Formula	Space group	System	Method	Remark	Result
InGaZnO$_{4}$ in the amorphous state	-	Ga atom (neighbours O at 1.79, 1.89 and 1.96 Å; H at 1.61 Å; nearest metal Zn at 2.68 Å; 1.61 Å from the defect) at interstitial H (charge -1; as H on metal; nearest metals Ga at 1.6 Å, Zn at 1.7 Å, In at 2.9 Å, Zn at 3.0 Å and Zn at 3.5 Å)	LAK ΔSCF on r2SCAN geometries	not checked against measurements; a learned potential made the glass; usually not the lowest form at this charge; includes a lasting rearrangement of the glass; without the cell's charged background, about 0.2 eV higher per unit of positive charge	core-level Ga 2p binding-energy shift (relative to its element's mean in the defect-free film) 0.48 eV
Ga$_{2}$O$_{3}$ in the amorphous state	-	Ga atom (with a share of the trapped electrons; neighbours O at 1.98, 1.99 and 2.20 Å; nearest metal Ga at 2.96 Å; 1.98 Å from the defect) at interstitial H (charge -1; as a hydroxyl; nearest metals Ga at 2.0 Å, Ga at 2.5 Å, Ga at 2.5 Å, Ga at 3.1 Å and Ga at 3.7 Å)	r2SCAN ΔSCF	not checked against measurements; a learned potential made the glass; metals trap two of the electrons, and in HSE06 such forms are almost never as stable as charge +1; without the cell's charged background, about 0.2 eV higher per unit of positive charge	core-level Ga 2p binding-energy shift (relative to its element's mean in the defect-free film) -1.20 eV
a-InGaZnO (In:Ga:Zn = 1:4:1)	-	Ga atom (with a share of the trapped electrons; neighbours O at 1.82, 1.88 and 1.91 Å; nearest metal Ga at 2.63 Å; 1.57 Å from the defect) at an O vacancy (charge 0; the missing O was bonded to 1 In and 2 Ga; nearest metals Ga at 1.6 Å, Ga at 1.7 Å, In at 2.0 Å, Ga at 3.0 Å and Ga at 3.3 Å)	r2SCAN ΔSCF	not checked against measurements; a learned potential made the glass	core-level Ga 2p binding-energy shift (relative to its element's mean in the defect-free film) -0.12 eV
a-In-Ga-O (cation ratio In:Ga = 3:1)	-	Ga atom (neighbours O at 1.84, 1.84, 1.90 and 1.93 Å; nearest metal In at 3.03 Å), defect-free, quenched sample 3	LAK ΔSCF on r2SCAN geometries	not checked against measurements; a learned potential made the glass	core-level Ga 2p binding-energy shift (relative to its element's mean in the defect-free film) 0.29 eV
a-InGaZnO (In:Ga:Zn = 1:3:2)	-	Ga atom (with a share of the trapped electrons; neighbours O at 1.80, 1.86 and 1.96 Å; nearest metal Ga at 2.47 Å; 1.45 Å from the defect) at an O vacancy (charge 0; the missing O was bonded to 3 Ga; nearest metals Ga at 1.4 Å, Ga at 1.7 Å, Ga at 2.1 Å, Ga at 3.5 Å and Ga at 3.5 Å)	HSE06 ΔSCF on r2SCAN geometries	not checked against measurements; a learned potential made the glass	core-level Ga 2p binding-energy shift (relative to its element's mean in the defect-free film) -0.62 eV
polar-oriented GaN with SiO$_{2}$ overlayers	-	Ga atom (bonded to 3 N at 1.89 to 2.00 Å and 1 O at 2.01 Å; 2.2 Å from the defect's centre; 0.4 Å into the GaN from the interface at the N face (000-1) of GaN) at interstitial H (charge +1; 2.5 Å into the GaN from the interface at the N face (000-1) of GaN) in a stack	r2SCAN ΔSCF on HSE06 geometries	atoms' shifts narrowly missed their lab check; one small model of the interface	core-level Ga 2p binding-energy shift (relative to the same atom without the defect) 1.05 eV
zinc-blende GaP	F-43m	P on Ga's site, charge 0, atom: Ga with 4 P at 2.32 to 2.38 Å, 3.8 Å from the defect	HSE06 ΔSCF on r2SCAN geometries	such values missed their lab check, which had only other elements	core-level Ga 2p binding-energy shift (relative to the perfect crystal) -0.29 eV
a-InGaZnO (In:Ga:Zn = 1:1:2)	-	Ga atom (neighbours O at 1.85, 1.87 and 1.88 Å; H at 1.61 Å; nearest metal Zn at 2.85 Å; 1.61 Å from the defect) at an O vacancy holding one H (charge -1; as H on metal; the missing O was bonded to 1 Ga and 2 Zn; nearest metals Zn at 1.6 Å, Zn at 1.9 Å, Ga at 2.0 Å, Zn at 2.9 Å and Ga at 3.3 Å)	LAK ΔSCF on r2SCAN geometries	not checked against measurements; a learned potential made the glass; it may ionize in a larger cell; metals trap two of the electrons, and in HSE06 such forms are almost never as stable as charge +1; without the cell's charged background, about 0.2 eV higher per unit of positive charge	core-level Ga 2p binding-energy shift (relative to its element's mean in the defect-free film) -0.16 eV
a-InGaZnO (In:Ga:Zn = 2:1:1)	-	Ga atom (neighbours O at 1.84, 1.86, 1.90, 2.06 and 2.23 Å; nearest metal Ga at 2.86 Å), defect-free, quenched sample 1	LAK ΔSCF on r2SCAN geometries	not checked against measurements; a learned potential made the glass	core-level Ga 2p binding-energy shift (relative to its element's mean in the defect-free film) 0.33 eV
GaN (gallium nitride)	-	As replacing N, charge 0, atom: Ga with 3 N at 1.94 Å and 1 As at 2.25 Å, 2.3 Å from the defect	PBEsol ΔSCF on r2SCAN geometries	such values missed their lab check, which had only other elements	core-level Ga 2p binding-energy shift (relative to the perfect crystal) -0.12 eV
cation-terminated In$_{0.5}$Ga$_{0.5}$As(001)/Al$_{2}$O$_{3}$ heterostructure	-	Ga atom (bonded to 3 As at 2.37 to 2.42 Å; 3.3 Å from the defect's centre; 3.9 Å into the In0.5Ga0.5As from the interface) at an As vacancy (charge +3; 1.9 Å into the In0.5Ga0.5As from the interface) in a stack	r2SCAN ΔSCF on HSE06 geometries	atoms' shifts narrowly missed their lab check; one small model of the interface; the alloy is an ordered stand-in; includes a wider rearrangement of the stack; a bond of the stack has broken	core-level Ga 2p binding-energy shift (relative to the same atom without the defect) 0.88 eV
a-Ga-Zn-O (cation ratio Ga:Zn = 5:1)	-	Ga atom (with a share of the trapped electrons; neighbours O at 1.86, 1.88 and 1.93 Å; nearest metal Ga at 2.45 Å; 1.53 Å from the defect) at an O vacancy (charge 0; the missing O was bonded to 3 Ga; nearest metals Ga at 1.5 Å, Ga at 1.9 Å, Ga at 2.5 Å, Ga at 3.1 Å and Ga at 3.5 Å)	r2SCAN ΔSCF	not checked against measurements; a learned potential made the glass	core-level Ga 2p binding-energy shift (relative to its element's mean in the defect-free film) -0.63 eV
a-InGaZnO (In:Ga:Zn = 1:2:1)	-	Ga atom (with a share of the trapped electrons; neighbours O at 2.02, 2.06 and 2.12 Å; nearest metal Ga at 2.85 Å; 3.99 Å from the defect) at interstitial H (charge -1; as a hydroxyl; nearest metals Zn at 2.4 Å, Ga at 2.5 Å, Zn at 2.6 Å, Ga at 2.7 Å and Zn at 2.7 Å)	HSE06 ΔSCF on r2SCAN geometries	not checked against measurements; a learned potential made the glass; it may ionize in a larger cell; metals trap two of the electrons, and in HSE06 such forms are almost never as stable as charge +1; without the cell's charged background, about 0.2 eV higher per unit of positive charge	core-level Ga 2p binding-energy shift (relative to its element's mean in the defect-free film) -1.16 eV
a-In-Ga-O (cation ratio In:Ga = 1:5)	-	Ga atom (neighbours O at 1.84, 1.85, 1.88 and 1.92 Å; nearest metal Ga at 2.94 Å; 2.39 Å from the defect) at an O vacancy (charge +2; the missing O was bonded to 1 In and 3 Ga; nearest metals In at 2.0 Å, Ga at 2.2 Å, Ga at 2.4 Å, Ga at 2.8 Å and Ga at 3.3 Å)	r2SCAN ΔSCF	not checked against measurements; a learned potential made the glass; includes a lasting rearrangement of the glass; without the cell's charged background, about 0.2 eV higher per unit of positive charge	core-level Ga 2p binding-energy shift (relative to its element's mean in the defect-free film) 0.68 eV
a-InGaZnO (In:Ga:Zn = 1:3:6)	-	Ga atom (with a share of the trapped electrons; neighbours O at 1.82, 1.85 and 1.91 Å; nearest metal Zn at 2.59 Å; 1.65 Å from the defect) at an O vacancy (charge 0; the missing O was bonded to 2 Ga and 2 Zn; nearest metals Ga at 1.4 Å, Ga at 1.6 Å, Zn at 2.1 Å, Zn at 2.5 Å and Zn at 3.3 Å)	LAK ΔSCF on r2SCAN geometries	not checked against measurements; a learned potential made the glass	core-level Ga 2p binding-energy shift (relative to its element's mean in the defect-free film) -0.55 eV
a-Ga-Zn-O (cation ratio Ga:Zn = 2:1)	-	Ga atom (neighbours O at 1.82, 1.87, 1.92 and 1.96 Å; nearest metal Ga at 3.03 Å; 2.44 Å from the defect) at an O vacancy (charge +2; the missing O was bonded to 3 Ga; nearest metals Ga at 2.0 Å, Ga at 2.2 Å, Ga at 2.4 Å, Zn at 3.1 Å and Ga at 3.1 Å)	HSE06 ΔSCF on r2SCAN geometries	not checked against measurements; a learned potential made the glass; without the cell's charged background, about 0.2 eV higher per unit of positive charge	core-level Ga 2p binding-energy shift (relative to its element's mean in the defect-free film) 1.12 eV
amorphous In-Ga-Zn oxide (In:Ga:Zn = 2:2:1)	-	Ga atom (neighbours O at 1.88, 1.88, 1.95, 1.99 and 2.02 Å; nearest metal Ga at 3.03 Å), defect-free, quenched sample 7	LAK ΔSCF on r2SCAN geometries	not checked against measurements; a learned potential made the glass	core-level Ga 2p binding-energy shift (relative to its element's mean in the defect-free film) -0.18 eV
zinc-blende GaAs	F-43m	F on As's site, charge +2, atom: Ga with 1 F at 2.06 Å and 3 As at 2.42 to 2.49 Å, 2.1 Å from the defect	PBEsol ΔSCF on r2SCAN geometries	such values missed their lab check, which had only other elements; one k-point can split like atoms by about 0.3 eV	core-level Ga 2p binding-energy shift (relative to the perfect crystal) 0.88 eV
a-InGaZnO (In:Ga:Zn = 2:3:1)	-	Ga atom (neighbours O at 1.81, 1.81, 1.83 and 1.94 Å; nearest metal Zn at 2.79 Å; 2.73 Å from the defect) at an O vacancy (charge +2; the missing O was bonded to 2 Ga and 1 Zn; nearest metals Zn at 1.6 Å, Ga at 2.4 Å, Ga at 2.7 Å, Zn at 3.5 Å and Ga at 3.5 Å)	HSE06 ΔSCF on r2SCAN geometries	not checked against measurements; a learned potential made the glass; without the cell's charged background, about 0.2 eV higher per unit of positive charge	core-level Ga 2p binding-energy shift (relative to its element's mean in the defect-free film) 0.23 eV
a-InGaZnO (In:Ga:Zn = 3:1:1)	-	Ga atom (with a share of the trapped electrons; neighbours O at 1.87, 1.87 and 1.92 Å; nearest metal Zn at 2.33 Å; 3.32 Å from the defect) at interstitial H (charge -1; as a hydroxyl; nearest metals In at 2.6 Å, In at 2.6 Å, In at 3.2 Å, Ga at 3.3 Å and Zn at 3.7 Å)	r2SCAN ΔSCF	not checked against measurements; a learned potential made the glass; metals trap two of the electrons, and in HSE06 such forms are almost never as stable as charge +1; without the cell's charged background, about 0.2 eV higher per unit of positive charge	core-level Ga 2p binding-energy shift (relative to its element's mean in the defect-free film) -0.77 eV